Calculated properties

With r²SCAN, we obtain for HgGdNaF₆ (P3, no. 143) (remark: the magnetic order is undecided) a highest magnetic moment on any atom of 6.88 μ_B, a magnetic polarization J of 0.72 T and a min(E_non-FM) − E_FM of 0.0 meV per magnetic atom.